Simulation summary

## adsorbate-free cubic-phase TaN(100) with structural distortion, surface Ta atom (bonded to 4 N, and to Se of the adsorbate; 0.6 Å below the adsorbate-free surface's top heavy atom) beside reacted H2Se (split into HSe (on Ta) and H (on N)), at a coverage of 0.65/nm²
r2SCAN ΔSCF on r2SCAN+rVV10 geometries results
remark: its lab check passed, but had no case like this; the thin slab distorts; the surface is metastable, as it has a lower form; the slab is probably too thin, so it may be 0.4 eV off; other products may be lower
tantalum 4f7/2 core-electron binding energy shift (ΔCEBE) from the same level in the substrate: -0.57 eV
ΔBE_initial(Ta 4f7/2) vs. substrate peak: -0.77 eV
Ta 4f7/2 core-level shift from the substrate line (final-state part only): 0.20 eV